First-principles data

- 4H-SiC, Auᵢ, 4H polytype, charge +1, on the Si site with 4 C at 1.89 to 1.90 Å, atom: Au with 4 C at 2.05 to 2.44 Å and 1 Si at 2.27 Å, part of the defect: HSE06 ΔSCF on r²SCAN geometries (remark: such values missed their lab check, which had only other elements; the frozen core may make Au's shifts too large) core-level Au 4f binding-energy shift (relative to Au on Si's site at charge -3) 2.89 eV